Computed values

[Sn(C6H4O2)(OH)]⁻ in aqueous solution, distorted trigonal pyramidal, singlet, ligand bound by 2 phenolic O; ligand, in any protonation state: catecholate
functional: ωB97M-V/SMD//B3LYP-D4 with no outer waters
Wiberg bond order from Sn to the ligand's phenolic O: 0.50
Wiberg bond order from Sn to hydroxide: 0.59